Computed values

formula; case; theory; remark; adsorbed-product state energy with respect to the isolated reactants [eV]
amorphous HfO2 surface bearing 6.7 OH groups per nm²; "reaction O-H* + Hf(NMe2)4 → O-Hf(NMe2)3* + HNMe2 (Hf(NMe2)4 = tetrakis(dimethylamido)hafnium) at a full inhibitor layer of (3-aminopropyl)triethoxysilane (bound by APTES + H* → SiC7H18NO2* + C2H6O; 1.7 per nm²), 1.19 nm² cell"; optB88-vdW//r2SCAN+rVV10; "not checked against measurements; one patch of a glass that a learned potential made"; -0.29